First-principles data

the reaction CH2C(O)O* → CHC(O)O* + H* on Rh(100) by rev-vdW-DF2 (remark: not checked against measurements) => reaction energy relative to isolated adsorbed species, without coadsorbate interactions 0.18 eV
HfZrO4 (space group Pc), Sc on Hf's site next to Sr on Hf's site, polar orthorhombic phase, Hf and Zr in alternate (001) planes, charge 0, spin 1/2, about C1 symmetry, nucleus: Hf with 7 O at 2.02 to 2.24 Å, 2.1 Å from the atom with the most spin by HSE06 (remark: a lower, rearranged state exists; the isotropic part lacks core polarization) => ¹⁷⁷Hf Fermi contact hyperfine interaction -25.4 MHz, ¹⁷⁷Hf anisotropic hyperfine parameter b (A∥ = a + 2b) -0.82 MHz
sapphire (Al2O3), Y_Al-N_O associate, charge 0, spin 1/2, about C1 symmetry, nucleus: O with 4 Al at 1.86 to 1.98 Å, 2.63 Å from the atom with the most spin by HSE06 => ¹⁷O Fermi contact term -13.1 MHz, anisotropic ¹⁷O hyperfine coupling constant b (A∥ = a + 2b) -5.48 MHz, electric quadrupole interaction constant eQV_zz/h of O-17 2.28 MHz, η_EFG 0.45, spin-up minus spin-down electron count in the atom's Voronoi cell 0.031 electrons, s-orbital spin population in the atom's PAW sphere 0.002 electrons
aqueous cleavage of the Ti-N bond of Ti(OOH)(OH)2-NHTi(OH)3 (a cluster model of titanium nitride in peroxide) by HF, 3 further explicit waters, etchant at 1 mol/L, a path on which the metal first binds the new group by ωB97M-V/SMD//B3LYP-D4 (remark: this method missed its lab check; the metal has fewer neighbors than in many solids, so may react far more easily than its film; the metal may hold too few waters; ωB97M-V's barriers on metals are below measured ones; forms with a further bridge, which can be much lower, were left out) => largest free energy barrier at 25 °C measured from the reactants or any preceding minimum 24.0 kJ mol⁻¹, per-bond log10 TST rate (rate in s⁻¹) for 1 M etchant at T = 25 °C 8.6
amorphous In2O3, In atom (with a share of the trapped electrons; neighbours O at 2.22, 2.23, 2.23 and 2.33 Å; nearest metal In at 3.33 Å; 3.0 Å from the defect) at interstitial H (charge -1; as a hydroxyl; nearest metals In at 2.5 Å, In at 2.6 Å, In at 2.8 Å, In at 2.9 Å and In at 3.0 Å) by r2SCAN (remark: not checked against measurements; a learned potential made the glass; it may ionize in a larger cell; metals trap two of the electrons, and in HSE06 such forms are almost never as stable as charge +1; includes a lasting rearrangement of the glass; without the cell's charged background, about 0.2 eV higher per unit of positive charge; with the core hole its sign may differ) => initial-state In 1s core-level binding energy shift relative to the In average in the defect-free film 0.50 eV, initial-state ΔBE(In 1s) vs. the same atom without the defect 0.39 eV
P4mm KNbO3(001) ferroelectric capacitor with SrO-terminated SrMoO3(001) top and bottom electrodes in short circuit, 17 cation planes thick, ending in NbO2, cubic perovskite SrMoO3 strained to fit the film, started as one domain, polarity named as it started by HSE06 band edges on the r2SCAN+rVV10 line-up (remark: this method missed its lab check; the film split into two opposed domains, so its polarization and field are only means; sensitive to the k-mesh; carriers spilled into the film in r2SCAN+rVV10, so barriers and fields reflect a pinned band edge, not the interface; rough, as the potential in the film isn't linear) => conduction-band offset from the electrode Fermi level (P away from the interface) -0.16 eV, Φn (P pointing toward the interface) -0.15 eV, EF − EV at the interface that the polarisation points away from 3.04 eV, Φp (P pointing toward the interface) 3.04 eV
fluorinated anatase TiO2(001), with 4.7 terminal F per nm², after adsorbing 3.1 HF per nm², removal of one surface atom as H2O(g), 1.28 nm² cell by r2SCAN+rVV10 (remark: not checked against measurements; a rebuilt layer, which a real surface needn't reach; an upper bound) => energy required for removal at the least strongly held site found, any ligands being taken from the surface 1.23 eV
single Hf atom adsorbed at an A-type, square-microfaceted step of Pd(111) by PBEsol (remark: the adatom is metastable, as it's lower once it enters or rearranges the surface) => adsorption energy difference between the foot of the step and the terrace (step minus terrace, negative if the step is favored) -1.440 eV
Si(100)-(2×1), with one H on each dimer atom, etch step (*Si)SiI3 → *SiI + SiI2(g) (SiI2 leaving; once the site has reacted with 2 HI), 1.18 nm² cell by r2SCAN+rVV10 (remark: may include the relief of strain in an etched pit) => outward surface dipole change per cell from before to after the step, with any gas-phase product removed 0.06 e Å
Ge–Ge bond cleavage by water in the Ge cluster model Ge(GeH3)(OH)2-GeH3 in the aqueous phase, 1 further explicit water, in pure water, direct path with no adduct by r2SCAN-D4/SMD//B3LYP-D4 (remark: this method missed its lab check; the change with temperature is unreliable; ωB97M-V's barriers for Ge and SiGe are far above those from measured etch rates) => log10(k_Eyring/s⁻¹) per bond at 80 °C in pure water -9.9, log10(k_Eyring/s⁻¹) per bond at 160 °C in pure water -6.9
Si3N4(10-10) (β phase, NH2: 4.5 nm⁻², NH: 4.5 nm⁻²), Cl atom (bonded to B; accepting 2 H bonds from N; one of 3 alike) of intact adsorbed BCl3, coverage 0.76 per nm² by r2SCAN ΔSCF on r2SCAN+rVV10 geometries (remark: not checked against measurements) => EB(Cl 2p3/2) − EB(Cl 2p3/2, Cl bonded to B in BCl3 gas) -3.25 eV, initial-state term of ΔEB(Cl 2p3/2) relative to Cl attached to B in BCl3 gas -1.96 eV, screening contribution to the Cl 2p3/2 binding energy shift with respect to Cl bound to B in gaseous BCl3 -1.29 eV
non-crystalline In–Ga–Zn oxide with [In]:[Ga]:[Zn] = 2:1:2, O atom (bonded to 2 In and 2 Zn; 3.14 Å from the defect) at interstitial H (charge -1; as H on metal; nearest metals Zn at 1.7 Å, Zn at 1.7 Å, In at 3.2 Å, In at 3.2 Å and Zn at 3.5 Å) by LAK on r2SCAN geometries (remark: such values missed their lab check; a learned potential made the glass; usually not the lowest form at this charge) => ¹⁷O quadrupole coupling C_Q (eQV_zz/h) 1.48 MHz
a-GaZnO (Ga:Zn = 5:1), Ga atom (bonded to 4 O; 3.28 Å from the defect) at an O vacancy (charge 0; the missing O was bonded to 2 Ga and 1 Zn; nearest metals Ga at 1.6 Å, Ga at 1.7 Å, Zn at 2.6 Å, Ga at 3.0 Å and Ga at 3.3 Å) by LAK on r2SCAN geometries (remark: such values missed their lab check; a learned potential made the glass) => ⁷¹Ga quadrupolar coupling constant C_Q 18.4 MHz
a layer of atomic O on the Si-terminated PtSi(011) surface, axes b < a < c, 5.1 O atoms/nm² by r2SCAN+rVV10 on rescaled rev-vdW-DF2 geometries (remark: the same calculation in rev-vdW-DF2 missed its lab check on pure metals; the layer reconstructs the surface, and other reconstructions may be lower) => integral adsorption energy per O atom relative to gaseous H2O − H2, negative if exothermic -1.24 eV
methyl-terminated OSG (SiCOH) with Me/Si = 1.0 (Si22C22O33H66 cell), reaction Si-CH3 + H2S → Si-SH + CH4 of one molecule with one Si-CH3 bond, at one 1.85 Å bond picked for a low transition state, with the attacked Si bonded to 2 O and 2 C, and the leaving C to 3 H and 1 Si at angles of 111°, 111° and 113° to the bond, before the molecule comes by r2SCAN+rVV10 (remark: the glass is a bond-switching model) => Bader effective charge of the Si being attacked 3.04 e, atoms-in-molecules (AIM) net charge of the leaving carbon -0.73 e
a-GaZnO (Ga:Zn = 1:1), O atom (bonded to 1 Ga and 2 Zn; 1.76 Å from the defect) at an O vacancy (charge +2; the missing O was bonded to 2 Ga and 1 Zn; nearest metals Zn at 2.0 Å, Ga at 2.2 Å, Ga at 2.9 Å, Zn at 3.3 Å and Ga at 3.5 Å) by LAK on r2SCAN geometries (remark: such values missed their lab check; a learned potential made the glass) => ¹⁷O quadrupole coupling C_Q (eQV_zz/h) 5.70 MHz
F/H-terminated GaN(10-10) (one F per surface Ga, one H per surface N), etch step *NH + HI(g) → I (on 1 Ga) + *NH-H (HI splitting its H-I bond), 0.99 nm² cell by transition-state theory on HSE06-D3(BJ)//r2SCAN+rVV10 (remark: not checked against measurements) => log₁₀ of the barrier-crossing rate (s⁻¹ per free site) from the gas phase at 25 °C and 1 Torr -23.2, log₁₀ of the barrier-crossing rate (s⁻¹ per free site) from the gas phase at 250 °C and 1 Torr -12.2, log₁₀ of the barrier-crossing rate (s⁻¹ per free site) from the gas phase at 600 °C and 1 Torr -6.3, log₁₀ of the surface reaction rate constant k (s⁻¹) from the adsorbed state at 25 °C -22.1, log₁₀ of the surface reaction rate constant k (s⁻¹) from the adsorbed state at 250 °C -7.6, log₁₀ of the surface reaction rate constant k (s⁻¹) from the adsorbed state at 600 °C 0.1
hydroxylated (-111) face of monoclinic-phase HfO2 bearing 2.3 terminal and 2.3 bridging OH groups per square nanometer, C atom (bonded to 3 H and C; one of 6 alike) of intact adsorbed Mo(NtBu)2(NMe2)2, coverage 0.57 per nm² by r2SCAN on r2SCAN+rVV10 geometries => net Bader charge of the carbon atom in the ground state 0.06 e, Q_Bader of C (final state, incl. core-hole charge) -1.09 e, Bader electrons gained by the adsorbate upon core-hole creation (overestimates the charge transfer) 0.13, initial-state ΔBE(C 1s) range across like atoms (max − min) 0.43 eV
AlN, point defect Na_Al, net spin 2 μB at charge +2 and 3 μB at charge +1 by r2SCAN (remark: the spin is unsure; may be a broken-symmetry spin state; one charge would lose its carrier to a band) => configuration coordinate displacement ΔQ for the +2/+1 transition 0.61 amu^½ Å, maximum atomic displacement between charge states +2 and +1 0.05 Å
rutile GeO2, vanadium at the germanium position, in its lowest form at each charge by HSE06 (remark: not checked against measurements) => lowest eigenvalue of the elastic dipole tensor in charge state +1, with the Fermi level at the VBM (positive for lattice expansion) -1.6 eV, P2 (principal elastic dipole components ordered P1 ≤ P2 ≤ P3, positive = expansive), q = +1, EF = E_VBM 0.3 eV, largest principal elastic dipole component, q = +1, Fermi level referenced to and set at the VBM (positive sign for lattice dilation) 6.4 eV
substitutional N on the O site near the a-SiO2/a-InGaZnO4 interface, model 2, 1.5 Å into the amorphous InGaZnO4 from interface 1 by HISS (remark: one site in one model; the defect moves or rebonds away from this site; includes a wider rearrangement of the stack; a lower state of another sort isn't counted; an unsure charge correction; the same calculation in HSE06 missed its lab check) => (+5/+4) charge transition level above the a-InGaZnO4 VBM 1.75 eV
non-crystalline In–Ga–Zn oxide with [In]:[Ga]:[Zn] = 2:1:3, Ga atom (bonded to 4 O; to 5 O without the defect; 3.48 Å from the defect) at an O vacancy holding one H (charge -1; as H on metal; the missing O was bonded to 3 In and 1 Zn; nearest metals In at 2.0 Å, In at 2.1 Å, Zn at 2.4 Å, Zn at 3.2 Å and Zn at 3.2 Å) by r2SCAN (remark: not checked against measurements; a learned potential made the glass; it may ionize in a larger cell; metals trap two of the electrons, and in HSE06 such forms are almost never as stable as charge +1; includes a lasting rearrangement of the glass; without the cell's charged background, about 0.2 eV higher per unit of positive charge; with the core hole its sign may differ) => initial-state Ga 1s core-level binding energy shift relative to the Ga average in the defect-free film 0.29 eV, initial-state ΔBE(Ga 1s) vs. the same atom without the defect 0.40 eV
the reaction HCOOH* → HCO* + OH* on Mo(321) precovered with 1.2 C6H6 per nm², 1.67 nm² cell by harmonic transition-state theory on r2SCAN+rVV10//rev-vdW-DF2 (remark: the same calculation in rev-vdW-DF2 missed its lab check on clean surfaces' barriers; any barrier to entering the layer is left out) => log₁₀ of the reaction probability per gas-surface collision at 300 °C, without blocking by the layer 0.0
MgZnSe2 (space group P-4m2), interstitial Co, an ordered alloy, in the growth that favours it most, with chemical potentials relative to the elements of 0 eV for Co by r2SCAN+rVV10 with HSE06 band edges (remark: a lower state may be missing; not checked against measurements) => E_form at the VBM (q = +2) -0.67 eV, E_form at the VBM (q = +1) 0.23 eV, E_form at the VBM (q = 0) 2.92 eV, E_form at the VBM (q = -1) 6.17 eV, E_form at the VBM (q = -2) 9.71 eV, formation energy with the Fermi level at midgap 1.70 eV